DFT results

| crystal | symmetry | case | theory | cell volume per atom [Å³/atom] |
|---|---|---|---|---|
| Li<sub>2</sub>Sr<sub>2</sub>CTe | Pmn2<sub>1</sub>, orthorhombic | +1.6% strain applied along the [100] axis | PET-OMat-S (machine-learned potential) | 23.6 |